Calculated properties

Formula & Case & Theory & Remark & Lowest formation energy plus long-range migration barrier (charge +1) [eV] \\
\hline
H interstitial in low-density amorphous InGaZnO$_4$ (4.75 g/cm³) & 168-atom cell, configuration 7, Fermi energy at the conduction band edge, ½H$_2$ reference & HISS & a learned potential made the glass; the activation energy is too high, to judge by measurements & 0.74 \\
H at an interstitial site in amorphous In-Ga oxide (In:Ga = 1:1 at. ratio) & 180-atom cell, configuration 1, Fermi energy at the conduction band edge, ½H$_2$ reference & HISS & a learned potential made the glass; the activation energy is too high, to judge by measurements & 0.66 \\
H at an interstitial site in amorphous In-W oxide (In:W = 5:1 at. ratio) & 165-atom cell, configuration 4, Fermi energy at the conduction band edge, ½H$_2$ reference & DFT-r2SCAN & a learned potential made the glass; the activation energy is too high, to judge by measurements on In-Ga-Zn oxides & 0.20 \\